Simulation summary

La4PtPTe2 (space group P2/m) by r2SCAN+rVV10 → absorption cross section per unit volume of a small sphere in water from 400 to 700 nm 8.7 μm²/μm³, absorption cross section per unit volume of a small sphere in water from 700 to 1350 nm 12 μm²/μm³
C2HCsN8 (space group Pc) by r2SCAN+rVV10 shifted to the HSE06 gap → static refractive index n(0) 1.75, electronic dielectric constant 3.07, n(589 nm) 1.79, birefringence in the long-wavelength limit 0.200, birefringence Δn at 589 nm 0.218, Abbe number 33
MnSbSe₂ (space group P2₁/m) by hybrid DFT (HSE06) → theoretical electronic band gap 0.00 eV
RbY₂InSe₄ (space group P6̄m2) by r2SCAN+rVV10 → average volume per atom 29.1 Å^3/atom
C₁₈H₃₂Cl₂CoN₁₂O₄ (space group P1̄) by hybrid DFT (HSE06) → theoretical minimum direct band gap 4.60 eV
Cu₂IrGa (space group P4/mmm), Ir-193 Mossbauer data by DFT (r2SCAN) → iridium isomer shift referenced to metallic iridium -0.81 mm/s
Ba₂MgZn₃Sn₄ (space group P4̄m2) by DFT (r2SCAN) → unscreened free-electron (Drude) plasma energy 4.30 eV, smallest principal Drude plasma energy ħω_p 1.22 eV, lowest plasmon energy 11.34 eV, absorptance averaged over the solar spectrum in the opaque limit 45 %, visible light transmittance of a 10 nm film 19 %, hyperbolic bandwidth 0.26 eV
Mn₃Ir (space group P6₃/mmc) by DFT (r2SCAN) → principal component of the electric field gradient at the manganese site 2.04 ×10²¹ V/m², EFG asymmetry parameter η at the Mn site 0.10, absolute value of eQV_zz/h at the manganese nucleus 16.3 MHz, highest Mn NQR frequency 4.87 MHz
C₁₅H₁₆O₂ (space group P2₁) by r2SCAN+rVV10 → average volume per atom 7.9 Å^3/atom
MgRhGa (space group I4mm) by DFT (r2SCAN) → ω_p 4.78 eV, rms band velocity at the Fermi level 5.80 ×10⁵ m/s, ρλ 13.4 ×10⁻¹⁶ Ω m², ħω_p,min 4.66 eV, highest plasma frequency ω_p in any direction 5.01 eV, ρλ product along the best axis 13.2 ×10⁻¹⁶ Ω m²
CsAcMnS4 (space group P21/m) by r2SCAN+rVV10 → absolute local spin moment on Mn including SOC 2.69 Bohr magnetons
SrMnIrGe₂ (space group I4̄m2) by DFT (r2SCAN) → Ir–Ge nearest-neighbor distance 2.49 Å, Mn–Ge nearest-neighbor distance 2.49 Å, Sr–Ge nearest-neighbor distance 3.25 Å